First-principles data

Formula	Symmetry	Case	Theory	Remark	Net p spin on the atom (in its PAW sphere) [electrons]
HfO2	Pca21	Ta on Hf's site, charge -1, spin 1, about C1 symmetry, nucleus: O with 2 Hf at 2.08 Å and 1 Ta at 2.12 Å, 2.12 Å from the atom with the most spin	HSE06	the electron may be partly the host's own	0.001